With DFT-PBEsol, we obtain for AuNiPd₂ [P4/mmm] (remark: doubtful: the average over energy may be far from the value at the Fermi level itself, and can even change the other way) a spin polarisation near the Fermi level of -49.09 %.
With DFT-PBEsol, we obtain for titanium on the calcium site (Ti_Ca) (next to 12 Au and 2 Ca) in Au₃BiCa₂ [P6/mmm] (on 1 of 12 sublattice sites) a spin polarisation near the Fermi level of 5.29 % and a maximum local spin moment of 0.512 μ_B.
With TPSS, we obtain for Cr₅MgSe₅Te₃ [Cm] a spin polarisation near the Fermi level of 94.68 % and a maximum local spin moment of 3.481 μ_B.
With hybrid DFT (HSE06), we obtain for Heusler AlCo₂Nb [Fm3̄m] (remark: doubtful: the average over energy may be far from the value at the Fermi level itself, and can even change the other way) a spin polarisation near the Fermi level of 17.51 %.
Calculations on scandium on the zirconium site (Sc_Zr) (6-fold site) in FeSb₅Zr₁₀ [C2] (on 1 of 20 sublattice sites) with HSE12s (remark: doubtful: the cells may be in different spin or electronic states, so their differences needn't come from the stated change) yield a spin polarisation near the Fermi level of -5.56 % and a total magnetization of the cell of 5.435 μ_B.
Calculations on Ge₃Ru₄V [I4/mmm] with r²SCAN+D3(BJ)-ATM (remark: doubtful) yield a spin polarisation near the Fermi level of 60.14 %.
Calculations on Te substituting for Se (site 3 of 4) in Nb2WReSe8 [Pmm2] (1 in 16) with HSE06+D3(BJ) yield a spin polarisation near the Fermi level of -23.59 %.
With hybrid DFT (HSE06), we obtain for As₄CoFe [P2/m] a spin polarisation near the Fermi level of 12.27 % and a maximum local spin moment of 0.870 μ_B.